DFT results

1. pristine cobalt (0001) surface, recoil ejection of Co from the surface, kick at 50° to the outward normal, random open azimuth, to the outermost Co (tied to the surface by 9 Co-Co bonds), 0.63 nm² in-plane cell, 0 K: r²SCAN molecular dynamics (remark: not checked against measurements) estimated asymptotic outward kinetic energy of Co for an initial recoil energy of 8.514 eV 0.03 eV, estimated asymptotic outward kinetic energy of Co for an initial recoil energy of 10.42 eV 1.42 eV, estimated asymptotic outward kinetic energy of Co for an initial recoil energy of 13.45 eV 3.34 eV